Task: estimate the r²SCAN+D3(BJ) result for a neutral vacant Ga site (Va_Ga) (site 1 of 8) in trigonal ordered GaSe0.75S0.25 (P3m1) (cell size N_atoms = 48).
Answer: mean radial shift ⟨Δr⟩ of the defect's first neighbours (negative if inward) -0.652 Å and max. displacement of host atoms 2.221 Å

Task: estimate the LDA result for a neutral Mo vacancy (site 2 of 2) in δ-MoN (P63mc) (32-atom cell).
Answer: mean radial shift ⟨Δr⟩ of the defect's first neighbours (negative if inward) 0.002 Å and max. displacement of host atoms 0.125 Å

Q: What does GGA-PBE give for neutral Te on the Mo site (Te_Mo) in tetragonal MoTe8Zr (P422) (cell size N_atoms = 40)?
A: The mean radial shift ⟨Δr⟩ of the defect's first neighbours (negative if inward) is 0.226 Å and the max. displacement of host atoms is 0.270 Å.

Task: estimate the GGA-PBEsol result for a neutral vacant Co site (Va_Co) (site 1 of 2) in hexagonal Co2Li (P63/mmc) (cell size N_atoms = 36).
Answer: mean radial shift ⟨Δr⟩ of the defect's first neighbours (negative if inward) -0.052 Å and max. displacement of host atoms 0.053 Å

Task: estimate the PBE+D3(BJ) result for neutral S on the Pt site (S_Pt) (site 2 of 2) in monoclinic Pt3S2Se4 (C2/m) (cell size N_atoms = 27).
Answer: mean radial shift ⟨Δr⟩ of the defect's first neighbours (negative if inward) 0.142 Å and max. displacement of host atoms 0.232 Å

Task: estimate the GGA-PBEsol result for a neutral vacant Hf site (Va_Hf) in trigonal C3Hf2Zr (P-3m1) (cell size N_atoms = 24).
Answer: mean radial shift ⟨Δr⟩ of the defect's first neighbours (negative if inward) 0.093 Å and max. displacement of host atoms 0.096 Å

Q: What does GGA-PBEsol give for a neutral Ru vacancy (next to 8 Al, 3 Cu and 3 Ru) in RuCuAl2 (Amm2) (24-atom cell)?
A: The mean radial shift ⟨Δr⟩ of the defect's first neighbours (negative if inward) is -0.025 Å and the max. displacement of host atoms is 0.081 Å.

Q: What does GGA-PBEsol give for a neutral vacant Zn site (Va_Zn) in pyrite-type Se2Zn (cell size N_atoms = 24)?
A: The mean radial shift ⟨Δr⟩ of the defect's first neighbours (negative if inward) is -0.031 Å and the max. displacement of host atoms is 0.057 Å.

Q: What does GGA-PBE give for neutral Ta on the Si site (Ta_Si) in hexagonal C2SiTa (P63mc) (cell size N_atoms = 32)?
A: The mean radial shift ⟨Δr⟩ of the defect's first neighbours (negative if inward) is 0.122 Å and the max. displacement of host atoms is 0.167 Å.

Task: estimate the GGA-PBEsol result for a neutral vacant P site (Va_P) (next to 3 Al and 1 Ga) in rhombohedral ordered Ga0.5Al0.5P (R3m) (cell size N_atoms = 28).
Answer: mean radial shift ⟨Δr⟩ of the defect's first neighbours (negative if inward) -0.224 Å and max. displacement of host atoms 0.248 Å

Task: estimate the GGA-PBEsol result for a neutral Ti vacancy (next to 4 C and 2 N) in Ti4CN3 (P4/mmm) (32-atom cell).
Answer: mean radial shift ⟨Δr⟩ of the defect's first neighbours (negative if inward) 0.043 Å and max. displacement of host atoms 0.108 Å

Task: estimate the r²SCAN result for a neutral vacant O site (Va_O) (next to 1 Ge, 1 Si and 1 Sn) in monoclinic Ge2O8SiSn (P2) (cell size N_atoms = 24).
Answer: mean radial shift ⟨Δr⟩ of the defect's first neighbours (negative if inward) -0.089 Å and max. displacement of host atoms 0.520 Å

Q: What does GGA-PBEsol give for a neutral vacant O site (Va_O) (site 4 of 4) in orthorhombic Ba2Cu2LaO7Tl (Pmm2) (cell size N_atoms = 26)?
A: The mean radial shift ⟨Δr⟩ of the defect's first neighbours (negative if inward) is 0.132 Å and the max. displacement of host atoms is 0.647 Å.

Q: What does GGA-PBEsol give for a neutral vacant La site (Va_La) in hexagonal La2O3 (cell size N_atoms = 30)?
A: The mean radial shift ⟨Δr⟩ of the defect's first neighbours (negative if inward) is 0.330 Å and the max. displacement of host atoms is 0.895 Å.

Task: estimate the GGA-PBE result for a neutral vacant Ba site (Va_Ba) (site 2 of 2) in tetragonal Ba2O9SrTi3 (P4mm) (cell size N_atoms = 30).
Answer: mean radial shift ⟨Δr⟩ of the defect's first neighbours (negative if inward) 0.014 Å and max. displacement of host atoms 0.111 Å

Q: What does r²SCAN give for a neutral N vacancy (next to 3 Sn) in Sn3Si3N8 (P-6) (28-atom cell) (remark: doubtful: the cell's symmetry or starting geometry may have kept it from a lower structure)?
A: The mean radial shift ⟨Δr⟩ of the defect's first neighbours (negative if inward) is -0.154 Å and the max. displacement of host atoms is 0.159 Å.

Task: estimate the GGA-PBEsol result for neutral C on the Si site (C_Si) (site 4 of 4) in rhombohedral ordered Sn0.2Si0.8C (R3m) (cell size N_atoms = 30).
Answer: mean radial shift ⟨Δr⟩ of the defect's first neighbours (negative if inward) -0.233 Å and max. displacement of host atoms 0.238 Å

Task: estimate the GGA-PBEsol result for a neutral vacant Au site (Va_Au) in rhombohedral AuPd (R-3m) (biaxially strained by -0.5% in the (0001) plane ({111} in cubic notation), cell of 32 atoms).
Answer: mean radial shift ⟨Δr⟩ of the defect's first neighbours (negative if inward) -0.050 Å and max. displacement of host atoms 0.072 Å

Q: What does GGA-PBEsol give for neutral Sb on the As site (Sb_As) in orthorhombic AlAsBSb (Pmm2) (cell size N_atoms = 32)?
A: The mean radial shift ⟨Δr⟩ of the defect's first neighbours (negative if inward) is 0.153 Å and the max. displacement of host atoms is 0.171 Å.

Q: What does GGA-PBEsol give for a neutral Zn vacancy (site 2 of 2) in CdHg3Zn2Te6 (P3m1) (36-atom cell)?
A: The mean radial shift ⟨Δr⟩ of the defect's first neighbours (negative if inward) is -0.110 Å and the max. displacement of host atoms is 0.427 Å.

Q: What does GGA-PBE give for a neutral vacant O site (Va_O) (2-fold site) in orthorhombic Au2O3 (Fdd2) (cell size N_atoms = 30)?
A: The mean radial shift ⟨Δr⟩ of the defect's first neighbours (negative if inward) is -0.181 Å and the max. displacement of host atoms is 0.213 Å.

Task: estimate the PBE+D3(BJ) result for a neutral vacant W site (Va_W) in 2H-Se2W (P63/mmc) (cell size N_atoms = 24).
Answer: mean radial shift ⟨Δr⟩ of the defect's first neighbours (negative if inward) -0.037 Å and max. displacement of host atoms 0.051 Å

Q: What does GGA-PBE give for a neutral Mg vacancy in Mg2ZnO3 (P-3m1) (24-atom cell)?
A: The mean radial shift ⟨Δr⟩ of the defect's first neighbours (negative if inward) is 0.134 Å and the max. displacement of host atoms is 0.159 Å.

Task: estimate the PBE+D3(BJ) result for a neutral vacant W site (Va_W) (site 1 of 2) in orthorhombic MoNbSe8W2 (Pmm2) (cell size N_atoms = 24).
Answer: mean radial shift ⟨Δr⟩ of the defect's first neighbours (negative if inward) -0.039 Å and max. displacement of host atoms 0.052 Å

Q: What does GGA-PBEsol give for a neutral vacant Hg site (Va_Hg) in stannite Cu2GeHgS4 (I-42m) (+1.5% biaxial strain in the (001) plane, 32-atom supercell)?
A: The mean radial shift ⟨Δr⟩ of the defect's first neighbours (negative if inward) is -0.174 Å and the max. displacement of host atoms is 0.183 Å.

Task: estimate the GGA-PBEsol result for a neutral N vacancy in wurtzite GaN (P63mc) (36-atom cell).
Answer: mean radial shift ⟨Δr⟩ of the defect's first neighbours (negative if inward) -0.059 Å and max. displacement of host atoms 0.060 Å

Q: What does GGA-PBEsol give for a neutral vacant As site (Va_As) in lautite (AsCuS) (cell size N_atoms = 24)?
A: The mean radial shift ⟨Δr⟩ of the defect's first neighbours (negative if inward) is -0.037 Å and the max. displacement of host atoms is 0.484 Å.

Q: What does GGA-PBEsol give for a neutral vacant Ge site (Va_Ge) (site 3 of 7) in trigonal ordered Ge0.875Si0.125 (P3m1) (cell size N_atoms = 32)?
A: The mean radial shift ⟨Δr⟩ of the defect's first neighbours (negative if inward) is -0.588 Å and the max. displacement of host atoms is 2.089 Å.

Q: What does r²SCAN give for a neutral vacant Mg site (Va_Mg) (site 2 of 3) in trigonal CdMg3Se6Zn2 (P3m1) (cell size N_atoms = 36)?
A: The mean radial shift ⟨Δr⟩ of the defect's first neighbours (negative if inward) is -0.110 Å and the max. displacement of host atoms is 0.156 Å.

Task: estimate the LDA result for a neutral vacant In site (Va_In) in trigonal Al2As3In (P3m1) (cell size N_atoms = 24).
Answer: mean radial shift ⟨Δr⟩ of the defect's first neighbours (negative if inward) -0.377 Å and max. displacement of host atoms 0.428 Å

Q: What does r²SCAN give for a neutral vacant Br site (Va_Br) in rock-salt BrRb (Fm-3m) (cell size N_atoms = 32)?
A: The mean radial shift ⟨Δr⟩ of the defect's first neighbours (negative if inward) is 0.007 Å and the max. displacement of host atoms is 0.007 Å.

Task: estimate the r²SCAN result for a neutral O vacancy (site 1 of 2) in MgSb2O6 (P42/mnm) (36-atom cell).
Answer: mean radial shift ⟨Δr⟩ of the defect's first neighbours (negative if inward) 0.000 Å and max. displacement of host atoms 0.244 Å